Calculated properties

| Crystal | Symmetry | Theory | Remark | Magnetization M [Bohr magnetons per atom] |
|---|---|---|---|---|
| Eu₂Cr₅O₁₀ | P1̄ | r2SCAN | the magnetic order is undecided | 0.59 |
| rhenium trioxide | P6₃22 | PBE | - | 0.00 |
| Fe2TeO6 | P42/mnm | PBE | - | 0.00 |
| Ag2SrSnSe4 | I222 | HSE06 | - | 0.00 |
| Hg₂RhTaO₆ | C2/m | r2SCAN | - | 0.00 |
| TlP₆Cl | Cc | r2SCAN | - | 0.00 |
| Ba₂Be₃O₅ | P4̄2₁m | r2SCAN | - | 0.00 |
| Rb₂KTaSe₄ | C2/c | r2SCAN | - | 0.00 |
| SrGaSnH | P3m1 | r2SCAN | - | 0.00 |
| AgUOsO₆ | P2₁ | r2SCAN | - | 0.00 |
| rock-salt ytterbium monoxide | - | r2SCAN | - | 0.00 |
| CaCuN | P4₂/mmc | r2SCAN | - | 0.00 |
| Cs2KOsO6 | Fmm2 | HSE06 | - | 0.10 |
| LaCuMgTe₃ | Cmcm | r2SCAN+rVV10 | - | 0.00 |
| Cr₂O₃F | Pc | r2SCAN+U | - | 0.83 |
| MgTiNbSn | Ama2 | r2SCAN | - | 0.00 |